PET-OMat-S (machine-learned potential) run on DyTaO4 (P2/c), +2% biaxial strain in the (010) plane finished: strain energy Es = 9.902 meV per atom, ⟨σ∥⟩ (tension positive) = 6.058 GPa
DFT-PBEsol run on MgO7Zn6 (No. 12), under uniaxial strain of +2.4% in the [010] direction finished: strain energy Es = 3.305 meV per atom, uniaxial normal stress (compression negative) = 4.619 GPa
DFT-PBEsol run on Li2Ga2Se3S (Cm), +2% biaxial strain in the (001) plane, other dimensions held finished: strain energy Es = 4.018 meV per atom, ⟨σ∥⟩ (tension positive) = 1.467 GPa
SCAN run on Ba2O6TiZr (No. 225), biaxially strained by +1% in the (001) plane finished: strain energy Es = 2.821 meV per atom, ⟨σ∥⟩ (tension positive) = 3.366 GPa
SevenNet-0 (machine-learned potential) run on BaHf2O6Pb (No. 123), biaxially strained by +1.6% in the (001) plane finished: strain energy Es = 7.768 meV per atom, ⟨σ∥⟩ (tension positive) = 5.153 GPa
DFT (r2SCAN) run on N3NbTa2 (No. 155), (10-10) plane strained biaxially by +1.6%, remaining dimensions unchanged finished: strain energy Es = 14.87 meV per atom, ⟨σ∥⟩ (tension positive) = 13.34 GPa
PET-OMAD-S+D3(BJ) (machine-learned potential) run on zinc sulfide (No. 156), (0001) plane strained biaxially by -3%, remaining dimensions unchanged finished: strain energy Es = 21.76 meV per atom, ⟨σ∥⟩ (tension positive) = -6.641 GPa
PET-OMat-S (machine-learned potential) run on AgCuTa2O6 (R32), -1% uniaxial strain along [0001] finished: strain energy Es = 0.607 meV per atom, uniaxial normal stress (compression negative) = -1.625 GPa
PET-OMat-S+D3(BJ) (machine-learned potential) run on Cd2SeTe (No. 160), biaxially strained by -3% in the (0001) plane finished: strain energy Es = 13.06 meV per atom, ⟨σ∥⟩ (tension positive) = -2.256 GPa
SevenNet-0 (machine-learned potential) run on tetragonal lead titanate (No. 99), under uniaxial strain of +1.5% in the [110] direction finished: strain energy Es = 1.488 meV per atom, uniaxial normal stress (compression negative) = 2.225 GPa
DFT (r2SCAN) run on GaInN4Sc2 (No. 11), biaxially strained by -2.4% in the (001) plane finished: strain energy Es = 20.15 meV per atom, ⟨σ∥⟩ (tension positive) = -12.48 GPa
SevenNet-0 (machine-learned potential) run on barium monosilicide (No. 63), biaxially strained by +1.5% in the (001) plane finished: strain energy Es = 2.037 meV per atom, ⟨σ∥⟩ (tension positive) = 0.691 GPa